Task: estimate the r2SCAN+rVV10 result for Y-doped tetragonal (P42/nmc) Hf0.25Zr0.75O2 with Y on 6.25% of cation sites and compensating vacancies on 1.56% of O sites (cell and ions relaxed to zero stress, single Zr23Hf7Y2O63 SQS cell).
Answer: mean net Bader charge of Y 2.26 e, mean net Bader charge of Zr 2.69 e, mean net Bader charge of Hf 2.73 e and mean net Bader charge of O -1.36 e